Calculated properties

We ran r2SCAN on Ta2WCo2Au2(001) surface (#139) and found that its WF is 4.14 eV.
We ran r2SCAN on ZnHfN2 (#186) and found that its K0 is 200 GPa.